DFT results

Within r2SCAN, Se_Sn^0 in a sheet of Se4SnZr (supercell size: 36 atoms) is found to have a VBM depth below vacuum of 6.18 eV.
Within PBEsol, an O2Ti-II(010) slab [Pbcn] (film 11.0 angstroms in thickness) is found to have a VBM depth below vacuum of 7.15 eV. As measured, O2Ti (anatase, I41/amd) has an ionisation energy of 7.3 eV (valence band maximum relative to vacuum).
an ordered In0.2Al0.8P(11-20) slab [R3m] (film 7.8 angstroms in thickness) was studied in r2SCAN, where its VBM depth below vacuum equals 5.91 eV.
The (010) surface of Y2ScInN4 [C2/m] (6.7 Å film) was studied in HSE03, where its VBM depth below vacuum equals 4.04 eV.
a GeLi2O3(100) slab [Cmc2_1] (film 4.8 angstroms in thickness) was studied in HSE06@PBE, where its VBM depth below vacuum equals 7.40 eV.
S_Se (next to 3 Sb) in a sheet of Bi2Sb4Se6Te3 (1 in every 12 substituted) was studied in HSE06@PBE (remark: doubtful), where its VBM depth below vacuum equals 5.94 eV.
Within HSE06@PBE, a B1 ClLi(110) slab (film 7.2 angstroms in thickness) is found to have a VBM depth below vacuum of 7.80 eV.
Within HSE06, a neutral S-on-W antisite in a sheet of WS2 (36-atom cell) is found to have a VBM depth below vacuum of 5.58 eV.
a C2HfSi(11-20) slab [P3m1] (film 10.1 angstroms in thickness) was studied in PW91, where its VBM depth below vacuum equals 3.81 eV.
Within r2SCAN, the (11-20) surface of GaAlBAs3 [P3m1] (3.8 Å film) is found to have a VBM depth below vacuum of 5.74 eV.
a B2 ClCs(110) slab (film 14.1 angstroms in thickness) was studied in RPBE, where its VBM depth below vacuum equals 5.21 eV. In the lab, ClCs (Pm-3m) shows an ionisation energy of 7.71 eV (photoelectric threshold).
The (010) surface of Ge2Sb2Te5 [Cm] (12.2 Å film) was studied in WC, where its VBM depth below vacuum equals 4.52 eV.
a BeF6Pd(11-20) slab [R-3] (film 7.2 angstroms in thickness) was studied in PBE, where its VBM depth below vacuum equals 9.28 eV.
Within PBEsol, a Ge5Sn(010) slab [Imm2] (18.5 Å layer with hydrogen surface passivation) is found to have a VBM depth below vacuum of 4.13 eV.
A (11-20)-oriented film of AsSbSiZn (with a thickness of about 8 Å, orientation given in the ordered crystal's own axes) was studied in PBEsol, where its VBM depth below vacuum equals 4.87 eV.
Within PBEsol, a (11-20)-oriented film of InLiS2 (with a thickness of about 8 Å, orientation given in the ordered crystal's own axes) is found to have a VBM depth below vacuum of 6.40 eV.